| Crystal | Space group | System | Method | Remark | Result |
|---|---|---|---|---|---|
| bare W(110) slab | - | surface W atom (bonded to 10 W, and to 2 C of the adsorbate; 0.1 Å above the adsorbate-free surface's top heavy atom) beside the adsorbed product of the step CoCp(CO)2 → Co(C5H5)(CO)* + CO*, θ = 0.88 nm⁻² | r2SCAN ΔSCF on r2SCAN+rVV10 geometries | its lab check passed, but had no case like this; the product may have lower forms | BE(W 4f7/2) relative to the Fermi edge with single-line experimental calibration 31.26 eV; W 4f7/2 chemical shift referenced to the substrate's own W 4f7/2 line -0.13 eV; W 4f7/2 XPS shift due to initial-state effects, measured from the substrate's own peak -0.04 eV; final-state component of the W 4f7/2 CLS (referenced to the substrate line) -0.09 eV |
| gas-phase dissociation Hf(OMe)4(OH2)⁻ → Hf(OMe)3(OH2)⁻ (as loosely held pieces) + OCH3 | - | - | ωB97M-V//ωB97X-D3(BJ) | not checked against measurements; more diffuse functions might bind the anion more; the ion is at best metastable | reaction energy for dissociation at 0 K 4.62 eV |
| gas-phase ligand exchange RhCp(CO)2 + Al(CH3)3 → Rh(CH3)(CO)2 + Al(CH3)2Cp | - | - | PW6B95-D3(BJ)//ωB97X-D3(BJ) | not checked against measurements | enthalpy change of the reaction at 298 K 144.2 kJ/mol |
| first saddle point on the reaction path for Y–O bond rupture by H3PO4 in water-solvated YCl2(H2O)-OY(OH)2(H2O) (cluster model for Y2O3) | - | 3 further explicit waters, etchant at 1 mol/L, a path on which the metal first binds the new group; at this point: Y-O forms | B3LYP-D4/C-PCM | - | d(Y–O) for the bond to the leaving group 2.198 Å; magnitude of the imaginary vibrational frequency 76 cm-1; forming Y–O bond distance 3.326 Å; angle θ between the incipient bond and the bond to the leaving group (LG) 68 ° |
| Pb2ZrTiO6 | R3m | Nb on Zr's site, with the pure elements as reservoirs | r2SCAN with HSE06 band edges | not checked against measurements | formation energy with the Fermi level at midgap 1.30 eV; favored charge state for the Fermi level at the gap center 1 e |
| one aluminum atom on an unsupported GaSe monolayer with one selenium vacancy on the upper side | - | - | rev-vdW-DF2 on r2SCAN+rVV10 geometries | the same calculation in r2SCAN+rVV10 missed its lab check; a lower state that displaces an atom of the sheet isn't counted | −ΔE_ads at the most stable site, relative to the free atom 2.32 eV; energy of the lowest-energy site referenced to the adatom on the pristine sheet -1.33 eV |
| fcc-Ir Σ9 ATGB with boundary planes (552) and (-1-12) and rotation axis [1-10] | - | - | LAK + Landauer transport | the same calculation in r2SCAN missed its lab check | specific resistance 0.634 fΩ m²; average probability that an electron coming from the (552) grain is reflected 55.2 %; average probability that an electron coming from the (-1-12) grain is reflected 55.6 %; Landauer G/A 0.8736 ×10¹⁵ S/m² |
| Ti_Si substitutional defect at the (101) twin boundary in C54-type TiSi2 | - | one antisite atom per 0.80 nm², with a the shortest axis and c the longest | r²SCAN | not checked against measurements; the host has moments that may be an artifact | change in interfacial cohesion per antisite atom from the Rice-Wang thermodynamic model (negative = embrittling), antisite atom staying in the site where the cleavage finds it -0.78 eV; change in the work of separation per area (antisite atom left where the cleavage finds it) -0.16 J/m²; free-surface segregation energy from a substitutional site in bulk TiSi2 (negative if bound) (antisite atom left where the cleavage finds it) -1.45 eV |
| atomic O adsorbed on Mo(110) precovered with 1.7 (Cp) per nm² | - | 1.75 nm² cell | RPBE//rev-vdW-DF2 | the same calculation in rev-vdW-DF2 missed its lab check on clean surfaces | formation energy relative to H2O(g) and H2(g) -1.29 eV |
| carbon | #227 | tensile loading in the [110] direction, uniaxial stress state | r²SCAN | - | transverse strain ε_⊥ orthogonal to [001] and the load under an applied tensile strain of 1% 0.0 %; transverse strain ε_⊥ orthogonal to [001] and the load under an applied tensile strain of 2.5% 0.0 %; transverse strain ε_⊥ orthogonal to [001] and the load under an applied tensile strain of 5% -0.1 %; transverse strain ε_⊥ orthogonal to [001] and the load under an applied tensile strain of 7.5% -0.1 %; transverse strain ε_⊥ orthogonal to [001] and the load under an applied tensile strain of 10% -0.2 %; transverse strain ε_⊥ orthogonal to [001] and the load under an applied tensile strain of 12.5% -0.3 % |
| a-In–Ga–Zn–O with cation ratio In:Ga:Zn = 1:3:6 | - | Ga atom (bonded to 4 O at 1.79 to 1.91 Å), non-defective cell, melt-quench realization 4 | LAK on r2SCAN geometries | such values missed their lab check; a learned potential made the glass | nuclear quadrupole coupling constant C_Q of ⁷¹Ga -18.2 MHz |
| CCHCH(O)CHCHC adsorbed on Ru(10-15) | - | - | r2SCAN+rVV10//rev-vdW-DF2 | the same calculation in rev-vdW-DF2 missed its lab check | E_form (ref. CH4(g), H2O(g), H2(g)) 6.10 eV |
| reaction Sc(Me-amd)* + H* → Sc* + HMe-amd* on Sc/Si-terminated ScSi(010) (axes c < a < b) | - | HMe-amd: N,N'-dimethylacetamidine, Me-amd: N,N'-dimethylacetamidinate | harmonic transition-state theory on RPBE//rev-vdW-DF2 | the program warned about an electronic state | common logarithm of the rate constant of the forward reaction in s⁻¹ per site, at 200 °C and unit coverages -14.0; common logarithm of the rate constant of the forward reaction in s⁻¹ per site, at 300 °C and unit coverages -9.1; common logarithm of the rate constant of the forward reaction in s⁻¹ per site, at 400 °C and unit coverages -5.6; log10 k_b (s⁻¹ per site, unit coverages) at 300 °C 10.0 |
| wurtzite AlN with Sr on 12.5% of the cation sites and Si on 12.5% of the cation sites | - | stress-free, one quasi-random Al36Sr6Si6N48 cell | HSE | - | open-circuit LA velocity along c, v_L^D 9.62 km s⁻¹ |
| structurally distorted (100)-oriented cubic TaN with a bare surface | - | Mo atom (in F6Mo; bonded to 6 F, and to N and Ta of the surface) of reacted MoF6 (split into F5Mo (on N and Ta) and F (on Ta)), θ = 0.65 nm⁻² | r2SCAN on r2SCAN+rVV10 geometries | the thin slab distorts; the surface is metastable, as it has a lower form; other products may be lower | Mo Bader charge (ground state) 1.97 e; Bader charge on Mo in the core-hole state, including the charge of the hole 1.68 e; Bader electrons gained by the adsorbate upon core-hole creation (overestimates the charge transfer) 1.12 |
| baddeleyite-type hafnium oxide | - | vacancy–Si defect pair (V_O–Si_Hf), charge +2, at a 3-fold site of O and a 4-fold site of O, C1 symmetry, local vibrational mode: the highest of 2 | PBEsol at r2SCAN's lattice | its lab check passed, but had no case like this; may lie within the host's longitudinal optical band | harmonic vibrational frequency 821 cm-1 |